Simulation summary

1. the reaction 1/2 [RhCl(PF3)2]2(g) + 2 AlI3(g) → RhAl(s) + AlClI2(g) + 2 PF3(g) + 2 I2(g): rev-vdW-DF2 (remark: this method missed its lab check, putting depositions too far uphill) E<sub>elec</sub>(products) − E<sub>elec</sub>(reactants) 1.58 eV, Gibbs reaction energy at 200 °C, all gases at 1 bar each -0.30 eV, Gibbs reaction energy at 300 °C, all gases at 1 bar each -0.65 eV, Gibbs reaction energy at 400 °C, all gases at 1 bar each -1.00 eV
2. the reaction Ni(EtCp)2(g) + Al(C2H5)3(g) → NiAl(s) + 2 cyclo[C(CHCH3)CHCHCHCH](g) + 3 C2H4(g) + 5/2 H2(g): r2SCAN+rVV10//rev-vdW-DF2 (remark: this method missed its lab check, putting depositions too far uphill) E<sub>elec</sub>(products) − E<sub>elec</sub>(reactants) 3.69 eV, Gibbs reaction energy at 200 °C, all gases at 1 bar each -0.54 eV, Gibbs reaction energy at 300 °C, all gases at 1 bar each -1.27 eV, Gibbs reaction energy at 400 °C, all gases at 1 bar each -2.00 eV
3. reaction 45/13 Al3Ta(s) + Al(CH3CH(CH2)CH3)3(g) → 37/13 Al4C3(s) + 45/13 TaC(s) + 27/2 H2(g): RPBE//rev-vdW-DF2 (remark: this method missed its lab check, putting depositions too far uphill) E<sub>elec</sub>(products) − E<sub>elec</sub>(reactants) 4.49 eV, Gibbs reaction energy at 200 °C, all gases at 1 bar each -5.20 eV, Gibbs reaction energy at 300 °C, all gases at 1 bar each -6.59 eV, Gibbs reaction energy at 400 °C, all gases at 1 bar each -8.01 eV
4. reaction Ti(C6H6)2(g) + 3/2 [AlCl3]2(g) + 9/2 H2(g) → Al3Ti(s) + 2 C6H6(g) + 9 HCl(g): optB88-vdW//rev-vdW-DF2 (remark: this method missed its lab check, putting depositions too far uphill) E<sub>elec</sub>(products) − E<sub>elec</sub>(reactants) 10.22 eV, Gibbs reaction energy at 200 °C, all gases at 1 bar each 7.44 eV, Gibbs reaction energy at 300 °C, all gases at 1 bar each 6.87 eV, Gibbs reaction energy at 400 °C, all gases at 1 bar each 6.30 eV
5. reaction Ir(MeCp)(cod)(g) + 75/4 O2(g) → Ir(s) + 14 CO2(g) + 19/2 H2O(g), cod: 1,5-cyclooctadiene: rev-vdW-DF2 (remark: this method missed its lab check, putting depositions too far uphill) E<sub>elec</sub>(products) − E<sub>elec</sub>(reactants) -77.97 eV, Gibbs reaction energy at 200 °C, all gases at 1 bar each -79.97 eV, Gibbs reaction energy at 300 °C, all gases at 1 bar each -80.48 eV, Gibbs reaction energy at 400 °C, all gases at 1 bar each -81.00 eV
6. the reaction 1/2 [RuF5]2(g) + 5/2 N2H4(g) → Ru(s) + 5/2 NHNH(g) + 5 HF(g): RPBE//rev-vdW-DF2 (remark: this method missed its lab check, putting depositions too far uphill) E<sub>elec</sub>(products) − E<sub>elec</sub>(reactants) -0.44 eV, Gibbs reaction energy at 200 °C, all gases at 1 bar each -3.92 eV, Gibbs reaction energy at 300 °C, all gases at 1 bar each -4.55 eV, Gibbs reaction energy at 400 °C, all gases at 1 bar each -5.19 eV
7. reaction ScCp3(g) + 6 Al(CH3)3(g) → Al3Sc(s) + 3 AlCp(g) + 18 CH3(g): r2SCAN+rVV10//rev-vdW-DF2 (remark: this method missed its lab check, putting depositions too far uphill) E<sub>elec</sub>(products) − E<sub>elec</sub>(reactants) 33.76 eV, Gibbs reaction energy at 200 °C, all gases at 1 bar each 23.15 eV, Gibbs reaction energy at 300 °C, all gases at 1 bar each 21.28 eV, Gibbs reaction energy at 400 °C, all gases at 1 bar each 19.44 eV
8. the reaction TaBr5(g) + 9/4 Si2H6(g) → TaSi2(s) + 5/2 SiBr2(g) + 27/4 H2(g): rev-vdW-DF2 (remark: this method missed its lab check, putting depositions too far uphill) E<sub>elec</sub>(products) − E<sub>elec</sub>(reactants) 1.33 eV, Gibbs reaction energy at 200 °C, all gases at 1 bar each -2.38 eV, Gibbs reaction energy at 300 °C, all gases at 1 bar each -3.07 eV, Gibbs reaction energy at 400 °C, all gases at 1 bar each -3.77 eV
9. reaction WOCl4(g) + 7 SiHCl3(g) → WSi2(s) + 4 SiCl4(g) + SiCl3OH(g) + 6 HCl(g): optB88-vdW//rev-vdW-DF2 (remark: this method missed its lab check, putting depositions too far uphill) E<sub>elec</sub>(products) − E<sub>elec</sub>(reactants) 1.83 eV, Gibbs reaction energy at 200 °C, all gases at 1 bar each 0.37 eV, Gibbs reaction energy at 300 °C, all gases at 1 bar each 0.07 eV, Gibbs reaction energy at 400 °C, all gases at 1 bar each -0.23 eV
10. reaction Ir(acac)3(g) + Al(CH3CH(CH2)CH3)3(g) → IrAl(s) + 9/2 CH2CCHCCH(g) + 3/2 CO2(g) + 3 CO(g) + 15 H2(g), acac: acetylacetonate: rev-vdW-DF2 (remark: this method missed its lab check, putting depositions too far uphill) E<sub>elec</sub>(products) − E<sub>elec</sub>(reactants) 26.43 eV, Gibbs reaction energy at 200 °C, all gases at 1 bar each 7.28 eV, Gibbs reaction energy at 300 °C, all gases at 1 bar each 4.08 eV, Gibbs reaction energy at 400 °C, all gases at 1 bar each 0.87 eV
11. reaction 33/5 Al3Sc(s) + ScCp3(g) → 99/20 Al4C3(s) + 1/20 Sc2C3(s) + 15/2 ScH2(s): optB88-vdW//rev-vdW-DF2 (remark: this method missed its lab check, putting depositions too far uphill) E<sub>elec</sub>(products) − E<sub>elec</sub>(reactants) -12.72 eV, Gibbs reaction energy at 200 °C, all gases at 1 bar each -12.27 eV, Gibbs reaction energy at 300 °C, all gases at 1 bar each -11.81 eV, Gibbs reaction energy at 400 °C, all gases at 1 bar each -11.37 eV
12. the reaction 7 TiSi(s) + SiH3N(CH3)2(g) → 4 TiSi2(s) + 2 TiC(s) + TiN(s) + 9/2 H2(g): r2SCAN+rVV10//rev-vdW-DF2 (remark: not checked against measurements) E<sub>elec</sub>(products) − E<sub>elec</sub>(reactants) -2.02 eV, Gibbs reaction energy at 200 °C, all gases at 1 bar each -4.55 eV, Gibbs reaction energy at 300 °C, all gases at 1 bar each -4.92 eV, Gibbs reaction energy at 400 °C, all gases at 1 bar each -5.30 eV
13. reaction of Mo(CH<sub>2</sub>CHCH<sub>2</sub>)<sub>4</sub> gas with 2 CH<sub>3</sub>OH gas to form solid molybdenum, 4 CH<sub>3</sub>CHCH<sub>2</sub>(g) and 2 HCHO(g): rev-vdW-DF2 (remark: this method missed its lab check, putting depositions too far uphill) E<sub>elec</sub>(products) − E<sub>elec</sub>(reactants) 0.22 eV, Gibbs reaction energy at 200 °C, all gases at 1 bar each -2.95 eV, Gibbs reaction energy at 300 °C, all gases at 1 bar each -3.55 eV, Gibbs reaction energy at 400 °C, all gases at 1 bar each -4.13 eV
14. the reaction Ta(CH3O)5(g) + 5 AlI3(g) → Ta(s) + 5 Al(CH3O)I2(g) + 5/2 I2(g): rev-vdW-DF2 (remark: this method missed its lab check, putting depositions too far uphill) E<sub>elec</sub>(products) − E<sub>elec</sub>(reactants) 4.49 eV, Gibbs reaction energy at 200 °C, all gases at 1 bar each 3.24 eV, Gibbs reaction energy at 300 °C, all gases at 1 bar each 2.98 eV, Gibbs reaction energy at 400 °C, all gases at 1 bar each 2.73 eV
15. reaction Nb(CH3)3Cl2(g) + Si3H8(g) → NbSi2(s) + SiCl2(g) + 5/2 H2(g) + 3 CH4(g): r2SCAN+rVV10//rev-vdW-DF2 (remark: this method missed its lab check, putting depositions too far uphill) E<sub>elec</sub>(products) − E<sub>elec</sub>(reactants) -3.28 eV, Gibbs reaction energy at 200 °C, all gases at 1 bar each -5.37 eV, Gibbs reaction energy at 300 °C, all gases at 1 bar each -5.81 eV, Gibbs reaction energy at 400 °C, all gases at 1 bar each -6.24 eV
16. reaction 7 Al3Ti(s) + Ti(N(CH3)2)4(g) → 4 AlN(s) + 8 TiC(s) + 17 Al(s) + 12 H2(g): r2SCAN+rVV10//rev-vdW-DF2 (remark: this method missed its lab check, putting depositions too far uphill) E<sub>elec</sub>(products) − E<sub>elec</sub>(reactants) -10.85 eV, Gibbs reaction energy at 200 °C, all gases at 1 bar each -19.28 eV, Gibbs reaction energy at 300 °C, all gases at 1 bar each -20.47 eV, Gibbs reaction energy at 400 °C, all gases at 1 bar each -21.68 eV